Computed values

CSi2 in Imma
functional: DFT (PBEsol)
cell volume per atom: 12.1 Å3/atom

ordered Si1.5Ge0.5C in I-4m2, (100) facet, 9.8 Å film
functional: PBE+D3(BJ)
remark: doubtful: it includes the strain energy of another functional's geometry
E_surf: 1.37 J m-2

MgSiO3 in R32, Sn-on-Si substitution (Sn_Si), 1 in 8
functional: DFT (PBEsol)
remark: doubtful: it includes the strain energy of another functional's geometry
substitution energy: 3.25 eV

ordered KTa0.5Nb0.5O3 in Fm-3m, Cd-on-K substitution (Cd_K), 1 in 6
functional: DFT (PBE)
lattice constant a: 8.051 Å
average of the 12 shortest interatomic distances from the doping site: 2.821 Å
change in cell volume per atom: -0.119 %

TaVO5 in P21/m, two-dimensional (2D) nanosheet, 2 layers
functional: DFT (PBEsol)
conduction band minimum below the vacuum level: 6.76 eV

Mo2Fe in Fmmm, (001) facet, 6.4 Å film
functional: PW91
magnetic moment per atom: 0.80 Bohr magnetons per atom

ordered SrZr0.5Ti0.5O3 in I4/m, (100) facet, 11.2 Å film
functional: DFT (PBEsol)
conduction band minimum below the vacuum level: 3.18 eV

3C-SiC, (110) facet, 9.2 Å film, hydrogen-capped
functional: DFT (PBEsol)
distance between the slab's top and bottom atomic planes, not counting H: 7.695 Å
smallest separation between two non-hydrogen atoms: 1.871 Å

AgCuIn4 in I422, (100) facet, 6.8 Å film
functional: revPBE
remark: doubtful: it includes the strain energy of another functional's geometry
E_surf: 0.40 J m-2

BaSrS3 in I41md
functional: PET-OMat-S+D3(BJ) (machine-learned potential)
maximum zone-centre vibrational frequency of the computational cell: 463.0 1/cm
mixing energy relative to Ba2S3 and Sr2S3 in the I41md structure: 32.23 meV/atom

ordered Hg0.5Zn0.5Se in R3m
functional: PBE+D3(BJ)
remark: doubtful: it includes the strain energy of another functional's geometry
formation enthalpy: -0.37 eV per atom

HfPt2SSe5 in Cm, two-dimensional (2D) nanosheet, 1 layer
functional: HSE06@PBE
theoretical band gap: 1.31 eV